DFT results

formula & space group & case & method & result \\
\hline
Sn2BiAs & R-3m & 119Sn Mössbauer spectrum & r²SCAN+rVV10 & Sn isomer shift δ (vs. CaSnO3 or SnO2) 2.61 mm/s; electric quadrupole splitting at the tin nucleus 0.02 mm/s \\
MgSnN & C2/m & 119Sn Mössbauer spectrum & r²SCAN+rVV10 & Sn isomer shift δ (vs. CaSnO3 or SnO2) 2.62 mm/s; electric quadrupole splitting at the tin nucleus 1.81 mm/s; EFG Vzz (Sn) -21.9 ×10²¹ V/m²; tin electric field gradient (EFG) asymmetry parameter 0.00 \\
tetragonal MgRu2Sn2 intermetallic & P4/mbm, No. 127 & 119Sn Mössbauer spectrum & DFT (r2SCAN) & Sn isomer shift δ (vs. CaSnO3 or SnO2) 1.44 mm/s; electric quadrupole splitting at the tin nucleus 0.90 mm/s; EFG Vzz (Sn) -10.8 ×10²¹ V/m²; tin electric field gradient (EFG) asymmetry parameter 0.24 \\
monoclinic iron tin chloride FeSnCl4 & P2_1/c, No. 14 & 119Sn Mössbauer spectrum & r²SCAN+rVV10 & Sn isomer shift δ (vs. CaSnO3 or SnO2) 4.09 mm/s; electric quadrupole splitting at the tin nucleus 0.71 mm/s; EFG Vzz (Sn) -8.45 ×10²¹ V/m²; tin electric field gradient (EFG) asymmetry parameter 0.31 \\
cubic iron tin arsenide Fe4SnAs12 & Im-3, No. 204 & 119Sn Mössbauer spectrum & DFT (r2SCAN) & Sn isomer shift δ (vs. CaSnO3 or SnO2) 3.45 mm/s; electric quadrupole splitting at the tin nucleus 0.00 mm/s \\
monoclinic SnAg2TeO6 & C2/m, No. 12 & 119Sn Mössbauer spectrum & DFT (r2SCAN) & Sn isomer shift δ (vs. CaSnO3 or SnO2) 0.07 mm/s; electric quadrupole splitting at the tin nucleus 0.06 mm/s; EFG Vzz (Sn) -0.70 ×10²¹ V/m²; tin electric field gradient (EFG) asymmetry parameter 0.81 \\